Calculated properties

At the a mean-field microkinetic model on optB88-vdW//rev-vdW-DF2 (worse than guessing on published processes) level, thermal ALD of Al3Sc on Al/Sc-terminated Al3Sc(111) from ScCp3, then Al(CH3)2Cl, then H2 (doses: 10 Pa for 2 s then 100 Pa for 10 s then 100 Pa for 10 s, with 5 s purges) (remark: this model missed its lab check; the precursor already loosens a ligand as it lands; the model has no sink for the precursor's carbon, so any that stays limits growth; saturation is unsure, as dense layers rebuild the surface; no growth of Al3Sc, with solid C favoured; that may be false, as this functional puts deposition too far uphill) shows a net GPC (Al, 100 °C) of 0.00 atoms/nm² and a net GPC (Sc, 100 °C) of 0.00 atoms/nm².
At the a mean-field microkinetic model on rev-vdW-DF2 (worse than guessing on published processes) level, thermal ALD of IrAl on Al/Ir-terminated IrAl(110) from IrH(PF3)4, then AlH3(N(CH3)3) (doses: 10 Pa for 2 s then 100 Pa for 10 s, with 5 s purges) (remark: this model missed its lab check; growth from the precursor alone may be false; the cycles deposit an excess of the co-reactant's metal, with solid C favoured; the co-reactant alone keeps depositing its own metal) shows a net GPC (Al, 200 °C) of 1300 atoms/nm², a net GPC (Ir, 200 °C) of 0.00 atoms/nm², a net GPC (Al, 300 °C) of 160000 atoms/nm², a net GPC (Ir, 300 °C) of 0.00 atoms/nm², a net GPC (Al, 400 °C) of 4.5e+06 atoms/nm² and a net GPC (Ir, 400 °C) of 0.00 atoms/nm².
At the a mean-field microkinetic model on optB88-vdW//rev-vdW-DF2 (worse than guessing on published processes) level, thermal-mode ALD of RuAl, step 1 RuH2(PF3)4, step 2 Al(CH3)3, on the Al-terminated RuAl(100) growth surface (doses: 10 Pa for 2 s then 100 Pa for 10 s, with 5 s purges) (remark: this model missed its lab check; growth from the precursor alone may be false; no growth of RuAl, with solid AlP favoured; that may be false, as this functional puts deposition too far uphill; not yet steady) shows a net GPC (Al, 300 °C) of 0.047 atoms/nm² and a net GPC (Ru, 300 °C) of 0.019 atoms/nm².
At the a mean-field microkinetic model on RPBE//rev-vdW-DF2 (worse than guessing on published processes) level, thermal ALD of CoAl on Al/Co-terminated CoAl(110) from Co(CH2CHCH2)(CO)3, then Al(CH3)3, then H2 (doses: 10 Pa for 2 s then 100 Pa for 10 s then 100 Pa for 10 s, with 5 s purges) (remark: this model missed its lab check; growth from the precursor alone may be false; the model has no sink for the precursor's carbon, so any that stays limits growth; the cycles deposit an excess of the co-reactant's metal, with solid C favoured; the co-reactant alone keeps depositing its own metal) shows a net GPC (Al, 400 °C) of 10 atoms/nm² and a net GPC (Co, 400 °C) of 0.00 atoms/nm².
At the a mean-field microkinetic model on rev-vdW-DF2 (worse than guessing on published processes) level, thermal ALD of Al3Ta on Al-terminated Al3Ta(110) using Ta(CH3)3Cl2, Al(CH3)2Cl and H2 in sequence (doses: 10 Pa for 2 s then 100 Pa for 10 s then 100 Pa for 10 s, with 5 s purges) (remark: this model missed its lab check; growth from the precursor alone may be false; the model has no sink for the precursor's carbon, so any that stays limits growth; saturation is unsure, as dense layers rebuild the surface; growth, with solid C favoured; the co-reactant alone keeps depositing its own metal; the precursor alone deposits more if its residues can form a compound) shows a net GPC (Al, 400 °C) of 0.70 atoms/nm² and a net GPC (Ta, 400 °C) of 0.23 atoms/nm².
According to a mean-field microkinetic model on r2SCAN+rVV10//rev-vdW-DF2 (worse than guessing on published processes), thermal ALD of RhAl on Al/Rh-terminated RhAl(110) from Rh(acac)3, then Al(N(CH3)2)3, then H2 (doses: 10 Pa for 2 s then 100 Pa for 10 s then 100 Pa for 10 s, with 5 s purges, acac: acetylacetonate) (remark: this model missed its lab check; the model has no sink for the precursor's carbon, so any that stays limits growth; no growth of RhAl, with solid Al2O3 favoured; that may be false, as this functional puts deposition too far uphill; not yet steady) has a net GPC (Al, 200 °C) of 0.33 atoms/nm² and a net GPC (Rh, 200 °C) of 0.00 atoms/nm².
At the a mean-field microkinetic model on r2SCAN+rVV10//rev-vdW-DF2 (worse than guessing on published processes) level, thermal ALD of NiAl on Al/Ni-terminated NiAl(110) from NiCp(NO), then AlI3, then H2 (doses: 10 Pa for 2 s then 100 Pa for 10 s then 100 Pa for 10 s, with 5 s purges) (remark: this model missed its lab check; the model has no sink for the precursor's carbon, so any that stays limits growth; saturation is unsure, as dense layers rebuild the surface; no growth of NiAl, with solid Al2O3 favoured; that may be false, as this functional puts deposition too far uphill; not yet steady) shows a net GPC (Al, 300 °C) of 0.049 atoms/nm², a net GPC (Ni, 300 °C) of 0.048 atoms/nm², a net GPC (Al, 400 °C) of 0.025 atoms/nm² and a net GPC (Ni, 400 °C) of 0.022 atoms/nm².
According to a mean-field microkinetic model on RPBE//rev-vdW-DF2 (worse than guessing on published processes), thermal ALD of Al3Ti on Al-terminated Al3Ti(110) from Ti(C6H6)2, then Al(CH3)2Cl, then H2 (doses: 10 Pa for 2 s then 100 Pa for 10 s then 100 Pa for 10 s, with 5 s purges) (remark: this model missed its lab check; the model has no sink for the precursor's carbon, so any that stays limits growth; the cycles deposit an excess of the co-reactant's metal, with solid C favoured; the co-reactant alone keeps depositing its own metal) has a net GPC (Al, 400 °C) of 69 atoms/nm² and a net GPC (Ti, 400 °C) of 0.00 atoms/nm².